Computed values

B3F12K2Na (P212121, No. 19); r2SCAN+rVV10; mass density 2.24 g/cc; cohesive energy (E_coh) 5.02 eV atom⁻¹